First-principles data

C at the coincidence interface of Mo(110) with N-terminated wurtzite AlN(000-1) (one solute atom per 0.84 nm², matched at 6:5 surface cells, rotated by 19.5°, AlN strained by 1.4% and -0.6%) was studied in GGA-PBEsol (remark: the same calculation in r2SCAN missed its lab check; an idealized interface, with no sites tried inside the AlN), where its solute-induced change in the work of separation per solute atom in the Rice-Wang model, solute on the Mo side after fracture (negative = embrittling) equals -0.39 eV.

Within HSE06 ΔSCF on r²SCAN geometries, an O atom (neighbours Ga at 1.85 Å (which has 4 O), In at 2.15 Å (6 O), In at 2.37 Å (4 O), In at 2.44 Å (4 O); 3.06 Å from the defect) at an O vacancy (charge 0; the missing O was bonded to 2 In and 1 Zn; nearest metals In at 1.7 Å, In at 2.0 Å, Zn at 2.6 Å, Ga at 3.4 Å and Ga at 3.7 Å) in amorphous-phase InGaZnO4 (remark: not checked against measurements; a learned potential made the glass) is found to have a XPS chemical shift ΔEb of the O 1s level relative to its mean in the defect-free film of -0.72 eV.

adsorbed CH4 on a hydroxylated monoclinic HfO2(-111) slab with 2.3 terminal OH, 2.3 bridging OH and 2.3 H2O per square nanometre (molecular adsorption, coverage 0.76 nm⁻²) was studied in HSE06-D3//r²SCAN+rVV10 (remark: not checked against measurements), where its E_ads (negative for stable adsorption) equals -0.25 eV.

Within HSE06 hybrid DFT, Ir on Pt's site in free-standing monolayer 1T-PtSe2 (remark: such values missed their lab check) is found to have a transition level ε(+1/0) measured from the VBM of -0.20 eV, a transition level ε(+1/0) measured down from the CBM of 2.18 eV, an absolute (+1/0) transition level (vacuum level = 0) of -6.33 eV, a transition level ε(0/-1) measured from the VBM of 0.60 eV, a transition level ε(0/-1) measured down from the CBM of 1.38 eV and an absolute (0/-1) transition level (vacuum level = 0) of -5.53 eV.

C15 CuBe2 (relaxed using the r2SCAN functional) was studied in LAK, where its ρ₀λ figure of merit in the constant-mean-free-path approximation equals 13.4 ×10⁻¹⁶ Ω m².

Within r2SCAN meta-GGA, chlorine at an interstitial site (Cl_i) in monoclinic zirconium oxide (remark: the spin is unsure; a lower state may be missing) is found to have a no. of unpaired electrons for defect charge +3 of 0.0, a no. of unpaired electrons for defect charge +1 of 0.0, a no. of unpaired electrons for defect charge 0 of 1, a no. of unpaired electrons for defect charge -1 of 0.0 and a m_loc(Cl), q = 0, PAW-sphere projection of 0.17 μ_B.

Within HSE06 on r²SCAN geometries, an O atom (bonded to 4 In; 2.81 Å from the defect) at an O vacancy holding two H (charge +2; as one H on metal and a hydroxyl; the missing O was bonded to 1 In and 2 Ga; nearest metals Ga at 1.6 Å, In at 2.1 Å, Ga at 2.7 Å, Ga at 3.0 Å and In at 3.2 Å) in non-crystalline In-Ga oxide of metal composition In:Ga = 1:1 (remark: such values missed their lab check; a learned potential made the glass) is found to have a ¹⁷O quadrupole coupling C_Q (eQV_zz/h) of 1.86 MHz.

Within transition-state theory on HSE06-D3(BJ)//r²SCAN+rVV10, the etch step (*O)2SiF2 + H2(g) → (*O)SiHF2 + *OH (H2 breaking the Si-O back bond) on α-quartz SiO2(0001) slab at a geminal hydroxyl coverage of 9.7 OH/nm² (1.44 nm² slab model) (remark: r2SCAN+rVV10 missed its lab check on barriers; a higher saddle may lie on the way; a lower path may exist) is found to have a log10 of the reaction rate per free site in s⁻¹ from the gas phase at 1 Torr and 25 °C of -37.8, a log10 of the reaction rate per free site in s⁻¹ from the gas phase at 1 Torr and 250 °C of -19.9 and a log10 of the reaction rate per free site in s⁻¹ from the gas phase at 1 Torr and 600 °C of -10.4.